adsorbate-free GaN(11-20), reaction Mg (adatom) + Ga (top layer) → Mg (top layer) + Ga (adatom) (an adatom's exchange into the top layer), 1.14 nm² cell | RPBE//r2SCAN+rVV10 (remark: not checked against measurements) | reaction energy: -0.86 eV
aqueous [InF(OH)(H2O)4]⁺, octahedral, singlet | ωB97M-V/SMD//B3LYP-D4 with 12 explicit outer waters | total intrinsic atomic orbital charge on the outer waters: 0.42 e
freestanding (100)-oriented film of rocksalt MgO (Fm-3m, 8 cation layers thick), at -2% biaxial strain, bare | r2SCAN+rVV10 (remark: not checked against measurements) | effective coordination number in cation layer 1 (counted from the surface, mean of both faces): 5.0 | effective coordination number in cation layer 2 (counted from the surface, mean of both faces): 5.9 | effective coordination number in cation layer 3 (counted from the surface, mean of both faces): 6.0 | effective coordination number in cation layer 4 (counted from the surface, mean of both faces): 6.0
Ca3Pd in Pnma, r2SCAN structure, axes c < a < b | LAK + Boltzmann transport with a constant mean free path (remark: the same calculation in r2SCAN missed its lab check; the mean Hall coefficient's sign depends on the scattering that is assumed) | ordinary weak-field Hall coefficient at 295 K (negative if electron-like) (field along a): -1.34 ×10⁻¹⁰ m³/C | ordinary weak-field Hall coefficient at 295 K (negative if electron-like) (field along b): 0.077 ×10⁻¹⁰ m³/C | ordinary weak-field Hall coefficient at 295 K (negative if electron-like) (field along c): 2.45 ×10⁻¹⁰ m³/C | ordinary weak-field Hall coefficient at 295 K (negative if electron-like) (averaged over directions): 0.395 ×10⁻¹⁰ m³/C